1. SiO2 on Si(001) (model 4), Si dangling bond (backed by three O) (charge 0; spin moment 1 μB; 3.3 Å into the amorphous SiO2 from the interface; nearest its centre are Si at 0.0 Å, O at 1.6 Å and O at 1.6 Å) in a stack: PBEsol on HSE06 geometries (remark: atoms' shifts narrowly missed their lab check; one small model of the interface) initial-state Si 2p binding-energy shift caused by the defect (one atom 0.0 Å from the defect's centre) 0.31 eV, initial-state O 1s binding-energy shift caused by the defect (mean over 2 atoms 1.6 Å from the defect's centre, the lower in value of 2 sorts there) 0.11 eV, initial-state O 1s binding-energy shift caused by the defect (one atom 1.6 Å from the defect's centre, the higher in value of 2 sorts there) 0.15 eV, initial-state Si 2p binding-energy shift caused by the defect (one atom 2.9 Å from the defect's centre) 0.03 eV, initial-state Si 2p binding-energy shift caused by the defect (mean over 2 atoms 3.0 Å from the defect's centre) 0.03 eV, initial-state O 1s binding-energy shift caused by the defect (one atom 3.2 Å from the defect's centre) 0.01 eV